{"formula": "WF3", "sg": "C2/m", "xc": "r2SCAN+U+rVV10", "formation energy per atom [eV per atom]": -2.39}
{"formula": "MgHf5OsRh4", "sg": "R3m", "xc": "GGA-PBE", "formation energy per atom [eV per atom]": -0.68}
{"formula": "TlAgCdS2", "sg": "I-4m2", "xc": "r²SCAN", "magnetic moment [μ_B/atom]": 0.00}
{"formula": "LiFeF6", "sg": "R-3", "case": "element: Fe", "xc": "PBEsol+U+V", "average U value from linear response theory [eV]": 5.28, "linear-response inter-site V averaged over the ligands [eV]": 0.68, "PBEsol+U+V d-orbital weight at the VBM [%]": 1}
{"formula": "szomolnokite (FeSO4·H2O)", "sg": "C2/c", "xc": "r²SCAN", "max. atomic moment [μB]": 3.42, "spontaneous magnetization [T]": 0.00, "energy change from FM to the most stable non-FM ordering [meV per magnetic atom]": -14}
{"formula": "SrLa2O4", "sg": "Pm", "xc": "r²SCAN", "average volume per atom [A^3/atom]": 17.1}
{"formula": "Ba3MoO6", "sg": "P21/c", "xc": "r²SCAN", "average volume per atom [A^3/atom]": 16.9}
{"formula": "FeCl2", "sg": "C2/m", "case": "double counting: following, kelvin: 600", "xc": "PBEsol+DMFT at 600 K", "magnetic-ion contribution to the states at the poorer edge of that gap [%]": 93}
{"formula": "BeGeF4", "sg": "P-1", "xc": "r2SCAN+rVV10", "calculated density [g/cm³]": 3.41, "atomization energy per atom [eV per atom]": 4.75}
{"formula": "TlAgSe", "sg": "Pnma", "xc": "HSEsol", "calculated VBM–CBM gap [eV]": 0.97}
{"formula": "HClO", "sg": "P212121", "xc": "HSE", "calculated minimum direct energy gap [eV]": 4.43}
{"formula": "LiNbO3-type FeScO3", "xc": "r2SCAN+U", "calculated minimum direct energy gap [eV]": 3.03}
{"formula": "MnNi4Sb", "sg": "F-43m", "xc": "r²SCAN", "max. atomic moment [μB]": 3.98, "spontaneous magnetization [T]": 0.78, "unsigned degree of spin polarisation at EF [%]": 37, "energy change from FM to the most stable non-FM ordering [meV per magnetic atom]": 92}
{"formula": "Bi2SiO5", "sg": "P-1", "xc": "HSE", "calculated VBM–CBM gap [eV]": 4.10}
{"formula": "tavorite-type Fe(SO4)F", "sg": "C2/c", "xc": "r2SCAN+U", "calculated density [g/cm³]": 3.30, "signed distance to the hull of all other phases (positive above) [meV/atom]": -5}
{"formula": "CeMg4NiAg4", "sg": "P4/m", "xc": "r²SCAN", "magnetic moment [μ_B/atom]": 0.15}
{"formula": "Ba2YMoO6", "sg": "C2/m", "xc": "r2SCAN+U", "calculated density [g/cm³]": 6.19, "signed distance to the hull of all other phases (positive above) [meV/atom]": -33}
{"formula": "BiCuSe2", "sg": "R-3m", "xc": "r²SCAN", "average volume per atom [A^3/atom]": 22.4}
{"formula": "BaUN2", "sg": "P63/mmc", "xc": "GGA-PBE", "formation energy per atom [eV per atom]": -1.04}
{"formula": "BaCoF4", "sg": "Cmc21", "xc": "GGA-PBE", "formation energy per atom [eV per atom]": -2.81}
{"formula": "PBr5", "sg": "P63/mmc", "xc": "HSE", "calculated minimum direct energy gap [eV]": 1.13}
{"formula": "TiTa2Co4RuB2", "sg": "P4/mbm", "xc": "r²SCAN", "average volume per atom [A^3/atom]": 11.7}
{"formula": "gamma-Ge3N4", "xc": "AFQMC on cohesion (against r2SCAN)", "AFQMC correction to the cohesive energy [eV per atom]": 0.12}
{"formula": "NaCdSbS3", "sg": "C2/c", "xc": "r²SCAN", "average volume per atom [A^3/atom]": 23.6}
{"formula": "Cs2SnF6", "sg": "Fm-3m", "xc": "r²SCAN", "calculated density [g/cm³]": 4.30, "signed distance to the hull of all other phases (positive above) [meV/atom]": 19, "atomization energy per atom [eV per atom]": 4.10}
{"formula": "HeCoF3", "sg": "I41/a", "xc": "r2SCAN+U", "magnetic moment [μ_B/atom]": 0.00}
{"formula": "ordered Ga0.8Al0.2N", "sg": "P63mc", "xc": "r²SCAN", "formation energy per atom [eV per atom]": -0.84}
{"formula": "HfRuGe", "sg": "Ima2", "xc": "GGA-PBE", "calculated density [g/cm³]": 11.86, "signed distance to the hull of all other phases (positive above) [meV/atom]": -118, "atomization energy per atom [eV per atom]": 6.37, "density of states at the Fermi level [per eV per atom]": 0.34}
{"formula": "KCoS2", "sg": "I-4m2", "xc": "r2SCAN+rVV10", "calculated density [g/cm³]": 3.17, "atomization energy per atom [eV per atom]": 3.79, "density of states at the Fermi level [per eV per atom]": 0.654}
{"formula": "AcOF", "sg": "R-3m", "xc": "an optimally tuned hybrid (PBE-based, with a spin-orbit correction)", "calculated Eg,dir − Eg,fund (OT hybrid functional) [eV]": 0.54}
{"formula": "monoclinic LiMnO2", "xc": "GGA-PBE", "calculated VBM–CBM gap [eV]": 1.55}
{"formula": "SiH3I", "sg": "P21/c", "xc": "r2SCAN+rVV10", "calculated density [g/cm³]": 2.77, "signed distance to the hull of all other phases (positive above) [meV/atom]": -17, "atomization energy per atom [eV per atom]": 2.78}